Calculated properties

crystal & symmetry & functional & result \\
\hline
Mn7S2Cl10 & C2/m & r2SCAN+U & largest atomic moment 4.47 μB; magnetisation 0.00 T; lead of parallel spins over the best other order -18 meV per magnetic atom \\
CsNaSiF6 & P4/nmm & DFT (r2SCAN) & magnetic moment 0.00 μB per atom \\
TlHgF3 & Cmcm & DFT (r2SCAN) & volume 17.7 Å³ per atom \\
inverse spinel CuFe2O4 & Imma & DFT (r2SCAN) & volume 10.7 Å³ per atom \\